Simulation summary

Q: What does r²SCAN+rVV10 give for NbPS6 in I41/acd?
A: The energy above hull is 1 meV/atom, the cohesive energy is 4.21 eV/atom and the density is 2.50 g/cm³.

Task: estimate the HSE06 result for CsTl2NbS4 in I-42m.
Answer: calculated least direct gap 3.17 eV, calculated band gap with spin-orbit coupling 2.98 eV and calculated least direct gap with spin-orbit coupling 3.05 eV

Task: estimate the r²SCAN+U result for MnFe2F6 in P42/mnm.
Answer: distance to the next valence band of its spin 0.00 eV

Task: estimate the r2SCAN result for Mn2Co2GaGe in Pmc21.
Answer: resistivity times mean free path along worst axis 18.5 ×10⁻¹⁶ Ω m² and spin polarisation of current 56 %

Q: What does r2SCAN give for YMgPtAg in F-43m?
A: The elastic constant (C11) is 124 GPa, the elastic constant (C12) is 79.3 GPa and the elastic constant (C44) is 16.4 GPa.

Task: estimate the r²SCAN+rVV10 result for Rb2AgBr2Cl2 in Pmm2.
Answer: mean Bader basin volume (Rb) 27.4 Å³, mean Bader basin volume (Ag) 23.4 Å³, mean Bader basin volume (Br) 39.2 Å³ and mean Bader basin volume (Cl) 33.4 Å³

Q: What does r2SCAN give for Ca2Au in C2/m?
A: The volume is 30.9 Å³ per atom.

Q: What does r2SCAN give for CuInGa2 in Cmcm?
A: The formation energy is 0.02 eV per atom.